{"compound": "wurtzite cadmium sulphide", "system": "Ag_{Cd}, in the growth that favours it most, with chemical potentials relative to the elements of -0.12 eV for Ag and -1.49 eV for Cd", "method": "r²SCAN+rVV10 with HSE06 band edges", "remark": "not checked against measurements", "defect formation energy of the +2 charge state for EF at the valence band edge [eV]": 1.36, "defect formation energy of the -1 charge state for EF at the valence band edge [eV]": 1.85, "midgap formation energy [eV]": 0.73}
{"compound": "α-aluminum oxide", "system": "W_{i}, in the growth that favours it most, with chemical potentials relative to the elements of 0 eV for W", "method": "r²SCAN with HSE06 band edges", "remark": "a lower state may be missing; an unsure finite-size correction; not checked against measurements", "defect formation energy of the +6 charge state for EF at the valence band edge [eV]": -8.77}
{"compound": "B-niobium(V) oxide", "system": "Mo_{i}, with the pure elements as reservoirs", "method": "HSE06", "remark": "a lower state may be missing; an unsure finite-size correction; a hybrid suits this metal reservoir poorly; not checked against measurements", "defect formation energy of the +6 charge state for EF at the valence band edge [eV]": -16.20}
{"compound": "B1 magnesium oxide", "system": "substitutional vanadium on the magnesium site, in the growth that favours it most, with chemical potentials relative to the elements of -0.08 eV for V and -1.49 eV for Mg", "method": "r²SCAN with HSE06 band edges", "remark": "not checked against measurements", "defect formation energy of the +2 charge state for EF at the valence band edge [eV]": -5.69, "defect formation energy of the +1 charge state for EF at the valence band edge [eV]": -3.60, "defect formation energy of the 0 charge state for EF at the valence band edge [eV]": 0.16, "midgap formation energy [eV]": -0.33}
{"compound": "m-zirconium dioxide", "system": "K_{i}, in the growth that favours it most, with chemical potentials relative to the elements of -0.01 eV for K", "method": "r²SCAN with HSE06 band edges + a polaron self-interaction correction", "remark": "a lower state may be missing; not checked against measurements", "defect formation energy of the 0 charge state for EF at the valence band edge [eV]": 5.60}
{"compound": "tetragonal tin monoxide", "system": "Cr_{i}, in the growth that favours it most, with chemical potentials relative to the elements of -1.87 eV for Cr", "method": "r²SCAN+rVV10 with HSE06 band edges", "remark": "an unsure finite-size correction; a lower state may be missing; the defect may not keep this charge in a larger cell; not checked against measurements", "defect formation energy of the +2 charge state for EF at the valence band edge [eV]": 3.58}
{"compound": "4H-silicon carbide", "system": "Ti_{i}, in the growth that favours it most, with chemical potentials relative to the elements of -1.51 eV for Ti", "method": "r²SCAN with HSE06 band edges", "remark": "a lower state may be missing; not checked against measurements", "defect formation energy of the +2 charge state for EF at the valence band edge [eV]": 4.09, "defect formation energy of the +1 charge state for EF at the valence band edge [eV]": 6.05, "defect formation energy of the 0 charge state for EF at the valence band edge [eV]": 8.87, "defect formation energy of the -1 charge state for EF at the valence band edge [eV]": 12.02, "defect formation energy of the -2 charge state for EF at the valence band edge [eV]": 15.74, "midgap formation energy [eV]": 7.23}
{"compound": "2H-molybdenum ditelluride", "space_group": "P6_3/mmc", "system": "F_{i}, in the growth that favours it most, with chemical potentials relative to the elements of -3.18 eV for F", "method": "r²SCAN+rVV10 with HSE06 band edges", "remark": "a lower state may be missing; not checked against measurements", "defect formation energy of the +1 charge state for EF at the valence band edge [eV]": 1.49, "defect formation energy of the -1 charge state for EF at the valence band edge [eV]": 1.91, "midgap formation energy [eV]": 1.31}
{"compound": "sinoite (disilicon dinitride oxide)", "system": "Ni_{i}, in the growth that favours it most, with chemical potentials relative to the elements of -0.02 eV for Ni", "method": "r²SCAN with HSE06 band edges", "remark": "a lower state may be missing; an unsure finite-size correction; not checked against measurements", "defect formation energy of the +2 charge state for EF at the valence band edge [eV]": -1.55, "defect formation energy of the -3 charge state for EF at the valence band edge [eV]": 20.83, "defect formation energy of the -4 charge state for EF at the valence band edge [eV]": 27.36}
{"compound": "3R-molybdenum disulphide", "system": "Ni_{Mo}, in the growth that favours it most, with chemical potentials relative to the elements of -0.71 eV for Ni and -2.27 eV for Mo", "method": "r²SCAN+rVV10 with HSE06 band edges", "remark": "not checked against measurements", "defect formation energy of the +1 charge state for EF at the valence band edge [eV]": 3.08, "defect formation energy of the 0 charge state for EF at the valence band edge [eV]": 3.11, "defect formation energy of the -1 charge state for EF at the valence band edge [eV]": 3.69, "defect formation energy of the -2 charge state for EF at the valence band edge [eV]": 4.91, "midgap formation energy [eV]": 2.98}
{"compound": "argutite (germania)", "system": "Cr_{i}, in the growth that favours it most, with chemical potentials relative to the elements of -2.05 eV for Cr", "method": "r²SCAN with HSE06 band edges", "remark": "a lower state may be missing; an unsure finite-size correction; not checked against measurements", "defect formation energy of the +3 charge state for EF at the valence band edge [eV]": -3.57, "midgap formation energy [eV]": 2.06}
{"compound": "cubic STO", "system": "Co_{Ti}, with the pure elements as reservoirs", "method": "HSE06", "remark": "a hybrid suits this metal reservoir poorly; not checked against measurements", "defect formation energy of the -1 charge state for EF at the valence band edge [eV]": 8.48, "defect formation energy of the -2 charge state for EF at the valence band edge [eV]": 10.09}
{"compound": "anatase titanium dioxide", "system": "Zn_{i}, in the growth that favours it most, with chemical potentials relative to the elements of 0 eV for Zn", "method": "r²SCAN with HSE06 band edges + a hydrogenic model with r²SCAN's band mass", "remark": "a lower state may be missing; not checked against measurements", "defect formation energy of the +1 charge state for EF at the valence band edge [eV]": -2.08, "defect formation energy of the 0 charge state for EF at the valence band edge [eV]": 1.55}
{"compound": "cubic dysprosia", "system": "C_{O}, with chemical potentials relative to the elements of 0 eV for C and 0 eV for O", "method": "r²SCAN with HSE06 band edges", "remark": "the guest's 4f shell is frozen; not checked against measurements", "defect formation energy of the +3 charge state for EF at the valence band edge [eV]": 0.86, "defect formation energy of the +2 charge state for EF at the valence band edge [eV]": 3.30, "defect formation energy of the +1 charge state for EF at the valence band edge [eV]": 6.36, "defect formation energy of the 0 charge state for EF at the valence band edge [eV]": 9.23, "defect formation energy of the -1 charge state for EF at the valence band edge [eV]": 12.66, "defect formation energy of the -2 charge state for EF at the valence band edge [eV]": 16.84}
{"compound": "wurtzite gallium nitride", "space_group": "P6_3mc", "system": "Ta_{i}, with the pure elements as reservoirs", "method": "HSE06", "remark": "a lower state may be missing; a hybrid suits this metal reservoir poorly; not checked against measurements", "defect formation energy of the +1 charge state for EF at the valence band edge [eV]": 6.49}
{"compound": "In3AlAs4", "space_group": "P-43m", "system": "Co on In's site, an ordered alloy, in the growth that favours it most, with chemical potentials relative to the elements of -0.22 eV for Co and -0.36 eV for In", "method": "r²SCAN+rVV10 with HSE06 band edges", "remark": "not checked against measurements", "defect formation energy of the +2 charge state for EF at the valence band edge [eV]": 2.42, "defect formation energy of the +1 charge state for EF at the valence band edge [eV]": 2.01, "defect formation energy of the -1 charge state for EF at the valence band edge [eV]": 2.07, "defect formation energy of the -2 charge state for EF at the valence band edge [eV]": 3.77, "midgap formation energy [eV]": 1.55}